First-principles data

At the HSE level, MgTl₂SiSe₄ (#121) shows a calculated widest gap in the density of states around EF of 1.212 eV and a calculated E_gap (HOMO-LUMO) of 1.212 eV.
According to GGA-PBEsol, SrLaAsS (#160) has an electron band mass of 0.30 m₀.
At the GGA-PBEsol level, neutral antisite niobium on the aluminum sublattice (site 3 of 6) in Ta-Nb-Ni-Al compound Ta₂NbNi₃Al₆ (#8) (vs. pure elements, 36 atoms/cell) shows an E_form of -0.14 eV.
At the r²SCAN level, the scandium bismuth telluride Sc₂BiTe (#160) shows a lattice parameter along the a axis of 4.127 angstrom and a unit-cell edge length c of 21.69 angstrom.
According to PET-OMat-S (machine-learned potential), a (001)-oriented surface of Cr-Ag compound CrAg₈ (#139) (t_film = 4.1 Å) has an E_surf of 0.90 J/m^2.
At the HSE level, hafnium on the tantalum site in calcium tantalum oxide Ca₂Ta₂O₇ (#12) (1 out of 6) (remark: doubtful) shows a substitution energy E_sub of 2.20 eV.
According to GGA-PBEsol, a (100)-oriented surface of Sc-Pd compound Sc₃Pd₂ (#127) (t_film = 10.9 Å) has an electron work function of 3.71 eV.
At the SG4 level, a (100)-oriented surface of titanium molybdenum carbide Ti₄MoC₄ (#87) (t_film = 13.5 Å) shows a calculated energy band gap of 0.00 eV.
According to SCAN+rVV10, Zr substituting for La in La3Ru2 (R-3c) (1 in 18) has a D(E) averaged from about 0.4 eV below to about 0.4 eV above EF of 0.538 states/eV per atom.
According to rev-vdW-DF2, a (100)-oriented surface of Ba-Ir-Sn compound BaIr₂Sn₂ (#129) (t_film = 9.1 Å) has an electron work function of 3.80 eV.
According to HSE06+D3(BJ), ordered Ga₀.₈₇₅Al₀.₁₂₅Te₀.₁₂₅Se₀.₈₇₅ (#156) has a calculated widest gap in the density of states around EF of 1.470 eV and a calculated E_gap (HOMO-LUMO) of 1.470 eV.
According to r²SCAN, the strontium copper cobalt fluoride SrCuCo₂F₈ (#65) has a largest local magnetic moment (spin contribution) of 2.737 μB.
At the r²SCAN level, neutral antisite cobalt on the titanium sublattice in Ti-Mo-Co compound TiMoCo₆ (#25) (vs. pure elements, 32 atoms/cell) (remark: doubtful) shows an E_form of 1.31 eV.
According to HSE, a neutral calcium-site vacancy (next to 6 Ca, 2 Sn and 6 Zn) in Ca-Zn-Sn compound Ca₆Zn₅Sn (#71) (24-atom host supercell) has a D(E) averaged from about 0.4 eV below to about 0.4 eV above EF of 0.460 states/eV per atom.
According to HSEsol, the Co-Ag-Cu compound CoAg₂Cu (#25) (remark: doubtful: the cells may be in different spin or electronic states, so their differences needn't come from the stated change) has a D(E) averaged from about 0.4 eV below to about 0.4 eV above EF of 0.293 states/eV per atom and a DOS spin polarization near EF of -21.19 %.
At the DFT-LDA level, silicon on the aluminum site (site 1 of 4) in Al₇P₆As (#44) (1 out of 14) (remark: doubtful) shows a net μ_spin per cell of 0.011 μB and a largest local magnetic moment (spin contribution) of 0.000 μB.